According to GGA-PBEsol, RuVW in P4/nmm, tetragonal has a calculated bandgap of 0.00 eV.
At the r²SCAN level, the NiSc(110) surface in Pm-3m, cubic (8.8 Å film) shows a calculated bandgap of 0.00 eV.